Calculated properties

[r2SCAN meta-GGA] LiPt in P6̄m2, no. 187, r2SCAN structure: Fermi velocity averaged over the Fermi surface = 9.82 ×10⁵ m/s
[HSE06 hybrid DFT] Ca₂In in Pnma, no. 62, r2SCAN structure, axes b < a < c: Fermi velocity averaged over the Fermi surface = 3.99 ×10⁵ m/s
[r2SCAN with spin–orbit coupling] T2-molybdenum borosilicide, r2SCAN structure: Fermi velocity averaged over the Fermi surface = 4.51 ×10⁵ m/s
[r2SCAN with spin–orbit coupling] Ca2InN in Cmcm, r2SCAN structure, axes a < c < b: Fermi velocity averaged over the Fermi surface = 5.11 ×10⁵ m/s
[LAK] CsCl-type ScPd, r2SCAN structure: Fermi velocity averaged over the Fermi surface = 7.49 ×10⁵ m/s
[DFT (PBEsol)] CaZnPb in P6₃/mmc, no. 194, r2SCAN structure: Fermi velocity averaged over the Fermi surface = 6.63 ×10⁵ m/s
[LAK] BaCu₂Ga in R3̄m, no. 166, r2SCAN structure: Fermi velocity averaged over the Fermi surface = 8.00 ×10⁵ m/s
[r2SCAN meta-GGA] HfIr3B4 in P63/m, r2SCAN structure: Fermi velocity averaged over the Fermi surface = 3.80 ×10⁵ m/s
[LAK] ScNi2 in Fd-3m, r2SCAN structure: Fermi velocity averaged over the Fermi surface = 3.39 ×10⁵ m/s
[LAK] Nb₂B₃ in Cmcm, no. 63, r2SCAN structure, axes c < a < b: Fermi velocity averaged over the Fermi surface = 7.11 ×10⁵ m/s
[HSE06 hybrid DFT] TiIrGe in Pnma, no. 62, r2SCAN structure, axes b < a < c: Fermi velocity averaged over the Fermi surface = 3.00 ×10⁵ m/s
[HSE06 hybrid DFT] LaMg₂Cu₉ in P6₃/mmc, no. 194, r2SCAN structure: Fermi velocity averaged over the Fermi surface = 5.69 ×10⁵ m/s
[LAK] Y5Al3C4 in P4/mbm, r2SCAN structure: Fermi velocity averaged over the Fermi surface = 3.43 ×10⁵ m/s
[HSE06 hybrid DFT] CaPtGe in Pnma, no. 62, r2SCAN structure, axes b < a < c: Fermi velocity averaged over the Fermi surface = 7.00 ×10⁵ m/s
[DFT (PBEsol)] LaIrGe in I4₁md, no. 109, r2SCAN structure: Fermi velocity averaged over the Fermi surface = 3.50 ×10⁵ m/s
[r2SCAN with spin–orbit coupling] lanthanum hexaboride in Pm3̄m, no. 221, r2SCAN structure: Fermi velocity averaged over the Fermi surface = 10.4 ×10⁵ m/s